| Crystal | Space group | System | Functional | Remark | Result |
|---|---|---|---|---|---|
| the aqueous cleavage of the Ge-Ge bond of Ge(GeH3)(SiH3)(OH)-GeH3 (a cluster model of SiGe) by HF | - | 3 further explicit waters, etchant at 1 mol/L, direct path with no adduct | PBE0-D3(BJ)/SMD//B3LYP-D4 | this method missed its lab check; the change with temperature is unreliable; ωB97M-V's barriers for Ge and SiGe are far above those from measured etch rates | base-10 logarithm of the per-bond Eyring rate in s⁻¹ at 80 °C and an etchant concentration of 1 mol L⁻¹ -8.5 |
| gas-phase proton-transfer reaction MoO2Br2 + N2H4 → MoO2(NH2NH)Br + HBr | - | - | CCSD(T)//ωB97X-D3(BJ) | the same calculation in ωB97M-V missed its lab check on activation energies; its basis overbinds saddles with such heavy atoms, so the barrier is probably too low | relative enthalpy ΔH of the singlet TS in step 1 of 2 at 298 K (separated reactants as zero) 6.7 kJ mol⁻¹ |
| breakup of the free InS⁺ molecular ion into atomic indium and S⁺ | - | - | ωB97M-V//ωB97X-D3(BJ) | not checked against measurements | dissociation energy D_0 5.09 eV |
| gas-phase reaction V(NHtBu)4 → V(NH2)(NHtBu)3 + Me2C=CH2 | - | - | r2SCAN-D4//PBE0-D3(BJ) | not checked against measurements | reaction enthalpy at 298 K 74.4 kJ mol⁻¹ |
| gas-phase dissociation InCl3(NHMe2) → InCl2(NHMe2) + Cl | - | - | B2GP-PLYP-D3(BJ)//ωB97X-D3(BJ) | not checked against measurements | 0 K bond dissociation energy 4.04 eV |
| fluorinated β-phase Ga2O3(010) with 11.6 F per square nanometre | - | reaction Ga(dmae)* + 2 F* → Ga vacancy + GaF2(dmae)(g) (dmae = 2-dimethylaminoethoxide) at a top Ga atom (originally bonded to 3 F and 2 O), lateral cell area of 1.37 nm² | RPBE//r2SCAN+rVV10 | not checked against measurements; the surface is metastable, as it has a lower form | desorption energy (E_des) of the etch product 2.00 eV |
| amorphous SiO2 with 4.1 OH per 100 Å² of surface | - | reaction O-[C3H9Si]* + InMe3 → O-InMe2* + [C3H9Si]Me (InMe3 = trimethylindium) at a full inhibitor layer of (dimethylamino)trimethylsilane (bound by SiMe3(NMe2) + H* → SiC3H9* + C2H7N; 2.8 per nm²), 1.45 nm² slab cell, gas phase at 10 Pa | transition-state theory on HSE06-D3(BJ)//r2SCAN+rVV10 | not checked against measurements; one patch of a glass that a learned potential made; the slab has a lower form; with estimated vibrations | base-10 logarithm of the per-site net rate in s⁻¹ at 150 °C, assuming no competing reactions -23.3; base-10 logarithm of the per-site net rate in s⁻¹ at 250 °C, assuming no competing reactions -19.4; base-10 logarithm of the per-site net rate in s⁻¹ at 350 °C, assuming no competing reactions -16.7 |
| potassium rhodium phosphide KRh2P2 | I4/mmm | after r2SCAN structural relaxation | r2SCAN + SOC + Boltzmann transport with a constant relaxation time | the same calculation in r2SCAN missed its lab check on Hall coefficients for a constant mean free path; a component's sign depends on the scattering that is assumed; so anisotropic that a polycrystal's value can lie far from the mean; numerically unsure, as it hardly conducts in one direction | ordinary low-field Hall coefficient RH for B ∥ a at 295 K (negative for electrons) 1.70 ×10⁻¹⁰ m³/C; initial slope dρ_H/dB of the ordinary Hall resistivity at 295 K for B ∥ c (negative if electron-like) -5.26 ×10⁻¹⁰ m³/C; directional mean of the ordinary Hall coefficient for ωcτ ≪ 1 at 295 K (RH < 0 for electrons) -0.617 ×10⁻¹⁰ m³/C |
| polar orthorhombic (Pca21) Hf0.5Zr0.5O2 with Gd on 3.12% of the cation sites and Ta on 3.12% of the cation sites | - | stress-free, one quasi-random Hf15Zr15GdTaO64 cell, uniform polarization reversal with the polar and spacer layers swapping roles | r2SCAN+rVV10 | not checked against measurements | end-point energy difference of the switching path (final minus initial) at fixed dopant arrangement -0.2 meV per formula unit; spontaneous polarisation along c, taken as half the switched charge 53.5 μC/cm² |
| the gas-phase dissociative electron attachment e⁻ + AsOI → AsI + O⁻ | - | - | r2SCAN-D4//ωB97X-D3(BJ) | not checked against measurements | thermochemical threshold at 0 K 3.55 eV |
| wurtzite ZnO | P63mc | Li on Zn's site next to a vacancy of Zn, charge -2, spin 1/2, about C1 symmetry, nucleus: Zn with 4 O at 1.94 to 1.99 Å, 3.48 Å from the atom with the most spin | r2SCAN on HSE06 geometries | the isotropic part lacks core polarization | a_iso(⁶⁷Zn) -1.79 MHz; ⁶⁷Zn anisotropic hyperfine constant b (A∥ = a + 2b) 0.10 MHz |
| the aqueous cleavage of the Si-O bond of Si(C2H5)(OH)2-OSiH3 (a cluster model of a low-k film or a silane's monolayer) by water | - | 3 further explicit waters, in pure water, associative path | PBE0-D3(BJ)/SMD//B3LYP-D4 | this method missed its lab check; in ωB97M-V/SMD it lies below a neighboring minimum, so is no barrier from that side | free energy of activation from the separated reactants to the first transition state at 25 °C (Si–O bond formation with 2 hydrogen transfers) 98.9 kJ mol⁻¹; relative Gibbs energy of TS2 (Si-O cleavage and H transfer, 25 °C, separated reactants = 0) 102.5 kJ mol⁻¹ |